First-principles data

| crystal | space group | method | result |
|---|---|---|---|
| Ba7ZnBi2O2 | I4/mmm | r2SCAN+rVV10 | absolute value of the nuclear quadrupole coupling constant of bismuth 116 MHz; highest NQR transition frequency for Bi 19.3 MHz; electric field gradient Vzz at O 2.14 ×10²¹ V/m²; O quadrupolar asymmetry parameter ηQ 0.00; absolute value of the nuclear quadrupole coupling constant of oxygen 1.32 MHz; highest NQR transition frequency for O 0.397 MHz |
| Ac2Al2Ge | Cmcm | DFT-r2SCAN | resistivity × MFP, worst axis 194 ×10⁻¹⁶ Ω m² |
| Ba2Bi4PdRh | Amm2 | r2SCAN+rVV10 | shear elastic modulus 21.9 GPa; elastic modulus 58.1 GPa; negative ratio of transverse to axial strain 0.33; ρ_calc 9.12 g/cm3; bulk modulus 56.0 GPa; elastic anisotropy (universal index) 0.09 |
| Ag3MgF6 | P21/c | DFT-r2SCAN | formation energy from the elements -1.99 eV per atom |